DFT results

[DFT (r2SCAN)] In-Ga-Zn oxide (amorphous, 1:3:2 metal atomic ratio), O atom (bonded to 1 In, 1 Ga and 2 Zn at 1.93 to 2.32 Å), defect-free, melt-quenched sample 1 (remark: such values missed their lab check; a learned potential made the glass): ¹⁷O NMR quadrupolar coupling parameter C_Q = -4.35 MHz, asymmetry parameter η of the electric field gradient tensor = 0.51